DFT results

With DD-PBE0 + transition-state theory with r2SCAN prefactors, we obtain for H_i defect in amorphous In-Ga-Zn oxide, cation ratio In:Ga:Zn = 4:1:1 (remark: a learned potential made the glass; the activation energy is too high, to judge by measurements) a std. dev. over samples of the defect's diffusion activation energy, q = +1, 100–400 °C of 0.26 eV.